alpha-aluminium oxide (R3̄c), P incorporated on the O sublattice (P_O) by DD-RSH-CAM => nearest-neighbour P–Al distance, charge state -1 2.09 Å, P displacement from the ideal lattice site, charge state -1 0.13 Å
InAl7N8 (Cm), P on N's site, an ordered alloy, on the 2a site with 4 Al neighbours at a mean 1.94 Å by HSE06 (remark: this charge state isn't settled) => nearest-neighbour P–Al distance, charge state 0 2.23 Å, P displacement from the ideal lattice site, charge state 0 0.06 Å
YAG (yttrium aluminum garnet) (Ia3̄d), P incorporated on the O sublattice (P_O) by DD-RSH-CAM => nearest-neighbour P–Al distance, charge state -1 2.12 Å, P displacement from the ideal lattice site, charge state -1 0.34 Å